Simulation summary

- Hf2TiSe6, neutral hafnium antisite on the titanium site in a sheet, 36-site supercell: optB86b-vdW VBM depth below vacuum 5.57 eV